Simulation summary

At the rev-vdW-DF2 level, interstitial fluorine just below the ruthenium (10$\bar{1}$0) surface (1.4 F atoms/nm², lowest-energy site within 2.15 Å below the surface) (remark: this method missed its lab check on pure metals; a host atom moved far off its site) shows an energy change on inserting one F atom into the solid from gaseous HF with evolution of ½ H$_{2}$ gas (negative if energy is released) of 4.33 eV and a ΔE relative to on-surface F of 5.02 eV.